First-principles data

CCSD(T)//ωB97X-D3(BJ) predicts that the gas-phase dissociative electron attachment e⁻ + GeCl2(OMe) → GeCl2⁻ + OCH3 (remark: not checked against measurements) has a thermochemical threshold Eth(0 K) of 0.32 eV.

DFT (r2SCAN) gives phosphorus at the (20-21)[1-210] symmetric tilt grain boundary in hcp ruthenium (one Ru atom replaced by solute per 0.72 nm² of GB, 2.2 Å from the boundary plane) (remark: this method missed its lab check) an energy change on moving the solute from a substitutional site in bulk Ru to the segregation site of -0.31 eV.

r2SCAN+rVV10//rev-vdW-DF2 gives dissociation of adsorbed SiHF₃ into adsorbed SiF₃ and an adsorbed H atom on Si-terminated MnP-type RhSi(011) (axes b < a < c) (remark: the same calculation in rev-vdW-DF2 missed its lab check; the saddle is mainly another motion than the bond's breaking; the top lies below the separated reactants or products) an activation energy from the adsorbed reactant of -0.01 eV and an ETS relative to the gas-phase reactant of -0.32 eV.

r2SCAN+rVV10 gives a freestanding Al₂O₃ thin film with (001) surfaces and 6 cation layers derived from the bulk θ structure (C2/m) (indexed on a 11.8 × 2.9 × 5.6 Å cell, 2×1 cell, with 1 × (O replaced by 2 F) on each face per 34 Å² cell) (remark: not checked against measurements) a σ_surf along the 5.81 Å cell vector (tension-positive convention) of 4.43 N/m, a transverse surface stress (90° to the 5.81 Å cell axis, tensile > 0) of -0.95 N/m and an absolute in-plane shear surface stress parallel to the 5.81 Å cell edge of 0.07 N/m.

LAK on r2SCAN geometries predicts that a Zn atom (neighbours O at 1.95, 2.00, 2.11, 2.16 and 2.17 Å; nearest metal In at 3.16 Å; 4.5 Å from the defect) at interstitial H (charge 0; as H on metal; nearest metals Zn at 1.8 Å, Zn at 2.4 Å, Ga at 2.4 Å, In at 2.5 Å and In at 2.9 Å) in amorphous InGaZnO4 (remark: a learned potential made the glass; the isotropic part lacks core polarization; this form is never the stable one in HSE06) has a zinc-67 isotropic hyperfine constant of -3.2 MHz, a principal value of A(⁶⁷Zn) with the smallest magnitude of -0.7 MHz, a ⁶⁷Zn hyperfine tensor eigenvalue of second-largest magnitude of -3.8 MHz and a ⁶⁷Zn hyperfine principal value (largest in magnitude) of -5.1 MHz.

r2SCAN-D4//ωB97X-D3(BJ) predicts that the gas-phase dissociation SiMe2Br → SiMe2 + Br (remark: not checked against measurements) has a bond cleavage energy at 0 K of 3.45 eV.

rev-vdW-DF2 on r2SCAN+rVV10 geometries predicts that one He atom in amorphous SiO₂ (OH/Si = 1/6, modeled as Si₃₆O₇₅H₆) (most stable site in a single supercell, center 3.04 Å from the nearest unperturbed host atom, shortest guest–host distance d(He–O) = 3.05 Å) (remark: not checked against measurements; the glass is a bond-switching model) has an incorporation energy relative to the isolated gas species (negative if bound) of -0.06 eV.

HSE06 (relaxed in HSE06) predicts that the N_O defect in a-In-Ga-Zn-O with a cation ratio of In:Ga:Zn = 4:1:1 (O site with In nearest neighbors at 2.14, 2.18, 2.24 and 2.40 Å before doping, EC − EF = 0, energies referred to ½N₂ and ½O₂) (remark: a learned potential made the glass; not checked against measurements, and a related check on crystals missed; one site in one model) has a charged-state formation energy (q = +1) of 5.44 eV, a charged-state formation energy (q = 0) of 4.80 eV and a charged-state formation energy (q = -1) of 4.17 eV.